At the r2SCAN+D3(BJ) level, a substitutional Sn impurity at the Si site (site 5 of 5) in Si₅C₇ (Pm) (substituted fraction x = 1/20) shows an energy of substitution of 3.56 eV. At the SCAN+rVV10 level, V₂NbTa₂C₅ (R3m) shows a D(E) averaged from about 0.4 eV below to about 0.4 eV above E_F of 0.429 states/eV per atom. At the PET-OMat-S (machine-learned potential) level, Co₅Ag₃ (Cmmm) shows a V/N of 13.5 Å3/atom. According to r2SCAN+SOC, a substitutional Ge impurity at the Si site in WSi (P4/nmm) (substituted fraction x = 1/16) has an energy of substitution of 0.81 eV. At the PET-OMat-S (machine-learned potential) level, neutral antisite Se on the S sublattice (site 2 of 4) in a sheet of ordered HfS₁.₆Se₀.₄ (relative to the pure elements, supercell of 30 atoms) shows a formation enthalpy of 0.38 eV. According to DFT (PBEsol), the (100) surface plane of UCoP₂ (P4/nmm) (7.3 Å slab) has a specific surface energy of 1.78 J m-2. According to HSE06 hybrid DFT, a neutral Ga vacancy (site 2 of 7) in Ga₇P₃AsSb₃ (P1) (42-atom simulation cell) has a theoretical highest occupied to lowest unoccupied eigenvalue gap of 0.000 eV and a highest spin moment of any atom of 0.079 μ_B. According to PBEsol+DMFT, a substitutional Ir impurity at the Cu site in triclinic CuWO₄ (substituted fraction x = 1/4) (remark: not the ground state) has a maximum PM-phase persistent d-shell moment of 0.809 μ_B and a largest instantaneous d-electron local moment of 0.973 μ_B. According to r2SCAN+rVV10, the (10-10) surface plane of Ni₃Cu₅In₄ (P-3m1) (3.7 Å slab) has an E_vac − E_F of 4.34 eV. According to r2SCAN meta-GGA, Ag₅CuSn₂ (Fmm2) has a D(E) averaged from about 0.4 eV below to about 0.4 eV above E_F of 0.263 states/eV per atom. According to optB88-vdW, a neutral Zn-on-In antisite (site 2 of 3) in Ba2Zn3In4Sn (P-4m2) (30-atom cell, from the pure elements) (remark: doubtful: it includes the strain energy of another functional's geometry) has a formation enthalpy of 0.43 eV. At the r2SCAN meta-GGA level, Sc₂HfRh₉ (P4/mmm) shows a D(E) averaged from about 0.4 eV below to about 0.4 eV above E_F of 0.852 states/eV per atom. According to DFT (PBEsol), neutral antisite Co on the B sublattice in Sc₂Co₆B (Fm-3m) (relative to the pure elements, supercell of 36 atoms) (remark: doubtful: the cells may be in different spin or electronic states, so their differences needn't come from the stated change) has a formation enthalpy of 3.07 eV. At the DFT (PBEsol) level, P substituting for Te (next to 6 Sn) in PbSnSeTe (R-3m) (1 in 8) (remark: doubtful) shows an energy of substitution of 0.95 eV. According to r2SCAN meta-GGA, the (100) surface plane of Zr₂TiN (Immm) (4.9 Å slab) has a mean nearest-neighbour distance of 2.104 Å, a height difference between the highest and lowest nuclei in the film of 3.234 Å and a minimum interatomic distance of 2.041 Å. At the DFT (PBEsol) level, Co₂HfSiGe (Cmcm) (remark: doubtful: it relaxed to a cell whose proportions differ from the given one's by over 8%) shows a theoretical VBM–CBM gap of 0.00 eV. At the r2SCAN meta-GGA level, a (10-10) film of Mg3Y2Au4 (about 8 Å thick (on the ordered crystal's own axes), with Pd for the outermost Au) shows an E_vac − E_F of 3.18 eV. At the MS1 level, ordered CdSn₀.₅Si₀.₅P₂ (I-4) shows a conduction-band effective mass of 0.14 mₑ. At the r2SCAN meta-GGA level, CoAsO₄ (Imma) shows a V/N of 10.4 Å3/atom. According to r2SCAN+rVV10, Ba₂CuAg₃O₄ (C2/m) (remark: doubtful: it includes the strain energy of another functional's geometry) has an enthalpy of mixing ΔH_mix from the I41/amd end members BaAg₂O₂ and BaCu₂O₂ of -3.007 meV/atom. At the r2SCAN meta-GGA level, the (11-20) surface plane of SrCaPtAl (R3m) (10.8 Å slab) shows a mean nearest-neighbour distance of 2.749 Å, a height difference between the highest and lowest nuclei in the film of 8.965 Å and a minimum interatomic distance of 2.389 Å. According to optB88-vdW, neutral antisite Nb on the Mo sublattice in Nb₂MoSe₆ (P-1) (relative to the pure elements, supercell of 36 atoms) (remark: doubtful: it includes the strain energy of another functional's geometry) has a formation enthalpy of -0.89 eV. According to DFT (PBEsol), a substitutional Fe impurity at the Mn site in TiW₂Mn (F-43m) (substituted fraction x = 1/8) has an energy of substitution of 0.07 eV. At the DFT-LDA level, the (110) surface plane of VNi (P4/mmm) (5.3 Å slab) (remark: doubtful: it includes the strain energy of another functional's geometry) shows a specific surface energy of 3.12 J m-2. According to TM, HCoO2 (R-3m) (remark: doubtful: it includes the strain energy of another functional's geometry) has a formation enthalpy of -1.14 eV/atom. At the DFT (PBEsol) level, a substitutional Fe impurity at the Ni site (9-fold site) in Mg₃TiNi₄ (P4/mmm) (substituted fraction x = 1/16) (remark: doubtful) shows an energy of substitution of 0.30 eV. At the HSE06+D3(BJ) level, an ultrathin sheet of ordered Zr₀.₅Ti₀.₅SSe (P2/m) (1L nanosheet) shows a theoretical direct band gap of 0.741 eV. According to r2SCAN+D3(BJ), TiSnTaS6 (Cm) has an a-axis length of 13.16 Å, a length of lattice vector b of 3.479 Å and a c-axis lattice parameter of 8.465 Å. According to HSE06 hybrid DFT, ZrBr2 (R-3) (remark: doubtful: the cells may differ in a second way, such as a distortion that only some of them made, so their differences needn't come from the stated change) has a theoretical VBM–CBM gap of 0.00 eV. According to rVV10, an ultrathin sheet of AuNbS₃ (P2₁/m) (1L nanosheet) has an E_vac − E_CBM of 5.47 eV. At the HSE06 hybrid DFT level, a substitutional As impurity at the S site (4-fold site) in AgBS₂ (R3c) (substituted fraction x = 1/12) (remark: doubtful: it includes the strain energy of another functional's geometry) shows an energy of substitution of 2.37 eV. According to DFT (PBEsol), MnAg₃Se₄ (I-42m) has a lowest zone-center optical phonon frequency (negative if imaginary) of 18.01 cm^-1.